r²SCAN gives Hf on Zr's site next to a vacancy of O in monoclinic ZrO2 in P21/c (charge +2, on the O site with 3 Zr at 2.05 to 2.16 Å) a net atomic charge from Bader analysis for one Zr atom 3.8 Å from the center of the defect of 2.66 e, a net atomic charge from Bader analysis for one Zr atom 4.4 Å from the center of the defect of 2.67 e, a net atomic charge from Bader analysis for one O atom 4.9 Å from the center of the defect of -1.34 e, a net atomic charge from Bader analysis for one O atom 5.2 Å from the center of the defect of -1.33 e and a net atomic charge from Bader analysis for one Zr atom 5.7 Å from the center of the defect of 2.67 e.